{"formula": "calcium rhodium platinum arsenide (Ca2RhPt3As4)", "sg": "P-4m2", "xc": "r2SCAN", "4p orbital population per As atom (occupied states)": 3.7, "centre of gravity of the occupied As 4p states with respect to the Fermi energy [eV]": -4.47}
{"formula": "cesium nickel fluoride", "sg": "R-3m", "xc": "r2SCAN+U", "5p orbital population per Cs atom (occupied states)": 6.0, "band center ε_5p − E_VBM of occupied Cs states [eV]": -5.16, "3d orbital population per Ni atom (occupied states)": 8.2, "band center ε_3d − E_VBM of occupied Ni states [eV]": -1.70, "2p orbital population per F atom (occupied states)": 5.8, "band center ε_2p − E_VBM of occupied F states [eV]": -2.38}
{"formula": "La-Ru-Zn compound LaRuZn2", "sg": "C2/c", "xc": "r2SCAN", "3d orbital population per Zn atom (occupied states)": 10, "centre of gravity of the occupied Zn 3d states with respect to the Fermi energy [eV]": -7.24}
{"formula": "lanthanum tantalum nitride (LaTaN3)", "sg": "P21/c", "xc": "r2SCAN", "2p orbital population per N atom (occupied states)": 3.9, "band center ε_2p − E_VBM of occupied N states [eV]": -3.42}
{"formula": "C8H10N16O5", "sg": "C2/c", "xc": "r2SCAN+rVV10", "2p orbital population per N atom (occupied states)": 3.2, "band center ε_2p − E_VBM of occupied N states [eV]": -5.22}
{"formula": "Cs2AgBr3Cl", "sg": "Amm2", "xc": "r2SCAN+rVV10", "5p orbital population per Cs atom (occupied states)": 6.0, "band center ε_5p − E_VBM of occupied Cs states [eV]": -7.06, "4d orbital population per Ag atom (occupied states)": 9.6, "band center ε_4d − E_VBM of occupied Ag states [eV]": -3.70, "4p orbital population per Br atom (occupied states)": 5.6, "band center ε_4p − E_VBM of occupied Br states [eV]": -1.69}
{"formula": "CsKPoO3", "sg": "P-3m1", "xc": "r2SCAN", "2p orbital population per O atom (occupied states)": 5.1, "band center ε_2p − E_VBM of occupied O states [eV]": -1.08}
{"formula": "radtkeite (Hg3S2ICl)", "xc": "r2SCAN+rVV10", "5d orbital population per Hg atom (occupied states)": 9.9, "band center ε_5d − E_VBM of occupied Hg states [eV]": -6.18, "3p orbital population per S atom (occupied states)": 4.7, "band center ε_3p − E_VBM of occupied S states [eV]": -2.70, "5p orbital population per I atom (occupied states)": 5.6, "band center ε_5p − E_VBM of occupied I states [eV]": -1.22}
{"formula": "magnesium tin nitride (Mg2SnN)", "sg": "R-3m", "xc": "r2SCAN", "5s orbital population per Sn atom (occupied states)": 1.7, "centre of gravity of the occupied Sn 5s states with respect to the Fermi energy [eV]": -6.74, "5p orbital population per Sn atom (occupied states)": 2.9, "centre of gravity of the occupied Sn 5p states with respect to the Fermi energy [eV]": -2.65, "2p orbital population per N atom (occupied states)": 5.1, "centre of gravity of the occupied N 2p states with respect to the Fermi energy [eV]": -2.45}
{"formula": "LaYPdGa", "sg": "Amm2", "xc": "r2SCAN", "4d orbital population per Pd atom (occupied states)": 9.2, "centre of gravity of the occupied Pd 4d states with respect to the Fermi energy [eV]": -3.43, "4s orbital population per Ga atom (occupied states)": 1.2, "centre of gravity of the occupied Ga 4s states with respect to the Fermi energy [eV]": -6.30, "4p orbital population per Ga atom (occupied states)": 2.4, "centre of gravity of the occupied Ga 4p states with respect to the Fermi energy [eV]": -1.68}
{"formula": "Ag-Au-Zn compound AgAu5Zn2", "sg": "Immm", "xc": "r2SCAN", "4d orbital population per Ag atom (occupied states)": 9.9, "centre of gravity of the occupied Ag 4d states with respect to the Fermi energy [eV]": -4.50, "5d orbital population per Au atom (occupied states)": 9.8, "centre of gravity of the occupied Au 5d states with respect to the Fermi energy [eV]": -4.63, "3d orbital population per Zn atom (occupied states)": 10, "centre of gravity of the occupied Zn 3d states with respect to the Fermi energy [eV]": -7.73}
{"formula": "LaWN3", "sg": "C2/c", "xc": "r2SCAN", "5d orbital population per La atom (occupied states)": 1.3, "band center ε_5d − E_VBM of occupied La states [eV]": -2.21, "4f orbital population per La atom (occupied states)": 0.2, "band center ε_4f − E_VBM of occupied La states [eV]": -1.17, "5d orbital population per W atom (occupied states)": 3.7, "band center ε_5d − E_VBM of occupied W states [eV]": -3.37}